Calculated properties

Crystal, Space group, Theory, Magnetization M [Bohr magnetons per atom]
lithium lanthanum platinum oxide LiLaPt2O6, "Pmn2_1, No. 31", r2SCAN, 0.00